Simulation summary

At the HSE06+D3 level, rhombohedral SnSe2 (space group R-3m, rhombohedral) (in the unit cell of ZrSe2) shows an elastic constant C33 of 19.28 GPa, an elastic constant C44 of 3.36 GPa and a Poisson's ratio (Hill average) of 0.267.

At the PBEsol level, hexagonal Co6MnV (space group P-6m2, hexagonal) shows an elastic constant C33 of 570.4 GPa, an elastic constant C44 of 128.3 GPa, a Poisson's ratio (Hill average) of 0.274, a longitudinal speed of sound in a polycrystal of 7.275 km/s, a transverse speed of sound in a polycrystal of 4.061 km/s and an elastic Debye temperature of 621.4 K.

At the PBEsol level, tetragonal GaPt2Sc (space group P4/mmm, tetragonal) shows an elastic constant C33 of 339.2 GPa, an elastic constant C44 of 47.22 GPa, a Poisson's ratio (Hill average) of 0.364, a longitudinal speed of sound in a polycrystal of 4.265 km/s, a transverse speed of sound in a polycrystal of 1.971 km/s and an elastic Debye temperature of 262.4 K.

According to PBEsol, tetragonal Au2Rh2Sr4CN (space group I4/mmm, tetragonal) has an elastic constant C33 of 298.7 GPa, an elastic constant C44 of 21.90 GPa, a Poisson's ratio (Hill average) of 0.286, a longitudinal speed of sound in a polycrystal of 4.037 km/s, a transverse speed of sound in a polycrystal of 2.211 km/s and an elastic Debye temperature of 263.3 K.

At the r2SCAN+D3(BJ) level, trigonal HfS2 (space group P-3m1, trigonal) (in the unit cell of PtS2) shows an elastic constant C33 of 195.5 GPa, an elastic constant C44 of 59.26 GPa and a Poisson's ratio (Hill average) of 0.272.

According to PBEsol, tetragonal Hf3B2 (space group P4/mbm, tetragonal) (in the unit cell of Ta3B2) has an elastic constant C33 of 399.1 GPa, an elastic constant C44 of 175.6 GPa, a Poisson's ratio (Hill average) of 0.285, a longitudinal speed of sound in a polycrystal of 5.544 km/s, a transverse speed of sound in a polycrystal of 3.041 km/s and an elastic Debye temperature of 436.2 K.

According to r²SCAN, hexagonal Ni2Rh3Ba (space group P6/mmm, hexagonal) has an elastic constant C33 of 249.4 GPa, an elastic constant C44 of 69.42 GPa, a Poisson's ratio (Hill average) of 0.318, a longitudinal speed of sound in a polycrystal of 4.906 km/s, a transverse speed of sound in a polycrystal of 2.537 km/s and an elastic Debye temperature of 330.6 K.

According to PBEsol, BaCoRhP2 (space group I-4m2) has an elastic constant C33 of 129.8 GPa, an elastic constant C44 of 49.63 GPa, a Poisson's ratio (Hill average) of 0.261, a longitudinal speed of sound in a polycrystal of 5.037 km/s, a transverse speed of sound in a polycrystal of 2.863 km/s and an elastic Debye temperature of 360.7 K.

At the PBEsol level, rhombohedral CdLaPTe (space group R-3m, rhombohedral) shows an elastic constant C33 of 29.05 GPa, an elastic constant C44 of 1.56 GPa, a Poisson's ratio (Hill average) of 0.349, a longitudinal speed of sound in a polycrystal of 2.615 km/s, a transverse speed of sound in a polycrystal of 1.259 km/s and an elastic Debye temperature of 136.9 K.

According to PBEsol, TiGeO4 (space group I-4) has an elastic constant C33 of 40.70 GPa, an elastic constant C44 of 3.79 GPa, a Poisson's ratio (Hill average) of 0.144, a longitudinal speed of sound in a polycrystal of 3.059 km/s, a transverse speed of sound in a polycrystal of 1.972 km/s and an elastic Debye temperature of 233.4 K.

At the r²SCAN level, PdAg4Zn4 (space group I4/mmm) shows an elastic constant C33 of 113.5 GPa, an elastic constant C44 of 58.24 GPa, a Poisson's ratio (Hill average) of 0.412, a longitudinal speed of sound in a polycrystal of 3.840 km/s, a transverse speed of sound in a polycrystal of 1.485 km/s and an elastic Debye temperature of 201.3 K.

According to HSE06+D3, MgSc2S4 (space group R-3m) has an elastic constant C33 of 26.38 GPa, an elastic constant C44 of 6.92 GPa and a Poisson's ratio (Hill average) of 0.341.

At the SG4 level, trigonal BiInRbH (space group P3m1, trigonal) (in the unit cell of RbGaBiH) shows an elastic constant C33 of 27.97 GPa, an elastic constant C44 of 17.46 GPa, a Poisson's ratio (Hill average) of 0.308, a longitudinal speed of sound in a polycrystal of 2.817 km/s, a transverse speed of sound in a polycrystal of 1.484 km/s and an elastic Debye temperature of 164.4 K.

According to BEEF-vdW, trigonal Ta2CSeTe (space group P3m1, trigonal) has an elastic constant C33 of 34.23 GPa, an elastic constant C44 of 12.94 GPa and a Poisson's ratio (Hill average) of 0.185.

At the r²SCAN level, hexagonal In2CN2O2 (space group P6_3/mmc, hexagonal) shows an elastic constant C33 of 232.2 GPa, an elastic constant C44 of 11.16 GPa, a Poisson's ratio (Hill average) of 0.437, a longitudinal speed of sound in a polycrystal of 5.519 km/s, a transverse speed of sound in a polycrystal of 1.852 km/s and an elastic Debye temperature of 269.9 K.

According to rev-vdW-DF2, trigonal Al2SSe2 (space group P-3m1, trigonal) has an elastic constant C33 of 41.46 GPa, an elastic constant C44 of 6.64 GPa and a Poisson's ratio (Hill average) of 0.298.

At the PBEsol level, tetragonal CdK2H4 (space group I4/mmm, tetragonal) shows an elastic constant C33 of 41.18 GPa, an elastic constant C44 of 13.89 GPa, a Poisson's ratio (Hill average) of 0.236, a longitudinal speed of sound in a polycrystal of 4.026 km/s, a transverse speed of sound in a polycrystal of 2.365 km/s and an elastic Debye temperature of 310.0 K.

According to HSE06, rhombohedral Al13C2 (space group R-3m, rhombohedral) has an elastic constant C33 of 136.0 GPa, an elastic constant C44 of 24.19 GPa, a Poisson's ratio (Hill average) of 0.350, a longitudinal speed of sound in a polycrystal of 7.186 km/s, a transverse speed of sound in a polycrystal of 3.453 km/s and an elastic Debye temperature of 421.4 K.

At the HSE06 level, tetragonal AlSc4Mg3 (space group P4/mmm, tetragonal) shows an elastic constant C33 of 75.97 GPa, an elastic constant C44 of 71.82 GPa, a Poisson's ratio (Hill average) of 0.223, a longitudinal speed of sound in a polycrystal of 6.512 km/s, a transverse speed of sound in a polycrystal of 3.888 km/s and an elastic Debye temperature of 456.0 K.

According to PBEsol, tetragonal W2Ta3 (space group I4/mmm, tetragonal) has an elastic constant C33 of 353.0 GPa, an elastic constant C44 of 61.32 GPa, a Poisson's ratio (Hill average) of 0.373, a longitudinal speed of sound in a polycrystal of 4.327 km/s, a transverse speed of sound in a polycrystal of 1.949 km/s and an elastic Debye temperature of 255.8 K. In experiments on Ta0.60W0.40 (alloy, A2 (bcc), Im-3m), the Debye temperature is 291 K (calorimetric, low-temperature limit).

At the HSEsol level, LuNb2Al4 (space group I4/mmm) shows an elastic constant C33 of 256.8 GPa, an elastic constant C44 of 90.09 GPa, a Poisson's ratio (Hill average) of 0.215, a longitudinal speed of sound in a polycrystal of 6.333 km/s, a transverse speed of sound in a polycrystal of 3.817 km/s and an elastic Debye temperature of 481.0 K.

At the r²SCAN level, rhombohedral Ti3HfC2N2 (space group R-3m, rhombohedral) shows an elastic constant C33 of 522.4 GPa, an elastic constant C44 of 200.7 GPa, a Poisson's ratio (Hill average) of 0.205, a longitudinal speed of sound in a polycrystal of 8.447 km/s, a transverse speed of sound in a polycrystal of 5.143 km/s and an elastic Debye temperature of 774.8 K.

At the r²SCAN level, BiInCl6 (space group R-3) shows an elastic constant C33 of 48.81 GPa, an elastic constant C44 of 22.30 GPa, a Poisson's ratio (Hill average) of 0.246, a longitudinal speed of sound in a polycrystal of 3.353 km/s, a transverse speed of sound in a polycrystal of 1.945 km/s and an elastic Debye temperature of 214.2 K.

According to PBEsol, tetragonal Ta2P (space group I4/mcm, tetragonal) has an elastic constant C33 of 282.9 GPa, an elastic constant C44 of 75.09 GPa, a Poisson's ratio (Hill average) of 0.334, a longitudinal speed of sound in a polycrystal of 4.988 km/s, a transverse speed of sound in a polycrystal of 2.492 km/s and an elastic Debye temperature of 335.8 K.

At the rev-vdW-DF2 level, rhombohedral SnS2 (space group R-3m, rhombohedral) (in the unit cell of SnSe2) shows an elastic constant C33 of 4.01 GPa, an elastic constant C44 of 5.01 GPa and a Poisson's ratio (Hill average) of 0.135.

At the r2SCAN+D3(BJ) level, hexagonal SbSeBr (space group P6_3mc, hexagonal) shows an elastic constant C33 of 27.66 GPa, an elastic constant C44 of 9.01 GPa and a Poisson's ratio (Hill average) of 0.271.

At the PBEsol level, MgB2SiN4 (space group I-42m) shows an elastic constant C33 of 466.9 GPa, an elastic constant C44 of 198.9 GPa, a Poisson's ratio (Hill average) of 0.246, a longitudinal speed of sound in a polycrystal of 11.97 km/s, a transverse speed of sound in a polycrystal of 6.951 km/s and an elastic Debye temperature of 1145 K.

According to HSE06, hexagonal YbRbS2 (space group P6_3/mmc, hexagonal) has an elastic constant C33 of 89.49 GPa, an elastic constant C44 of 26.09 GPa, a Poisson's ratio (Hill average) of 0.243, a longitudinal speed of sound in a polycrystal of 4.141 km/s, a transverse speed of sound in a polycrystal of 2.413 km/s and an elastic Debye temperature of 268.3 K.

At the PBEsol level, tetragonal AlCu2Ta (space group P4/mmm, tetragonal) shows an elastic constant C33 of 203.5 GPa, an elastic constant C44 of 127.0 GPa, a Poisson's ratio (Hill average) of 0.315, a longitudinal speed of sound in a polycrystal of 5.080 km/s, a transverse speed of sound in a polycrystal of 2.643 km/s and an elastic Debye temperature of 368.8 K.

According to r²SCAN, trigonal Sn2TiLu3N2 (space group P3m1, trigonal) has an elastic constant C33 of 237.0 GPa, an elastic constant C44 of 77.14 GPa, a Poisson's ratio (Hill average) of 0.237, a longitudinal speed of sound in a polycrystal of 4.721 km/s, a transverse speed of sound in a polycrystal of 2.772 km/s and an elastic Debye temperature of 350.9 K.

At the PBEsol level, trigonal NbZrLaO6 (space group P-31c, trigonal) shows an elastic constant C33 of 144.9 GPa, an elastic constant C44 of 54.22 GPa, a Poisson's ratio (Hill average) of 0.327, a longitudinal speed of sound in a polycrystal of 6.224 km/s, a transverse speed of sound in a polycrystal of 3.156 km/s and an elastic Debye temperature of 435.3 K.

At the HSE06+D3 level, rhombohedral In2S2Se (space group R-3m, rhombohedral) shows an elastic constant C33 of 30.41 GPa, an elastic constant C44 of 9.77 GPa and a Poisson's ratio (Hill average) of 0.257.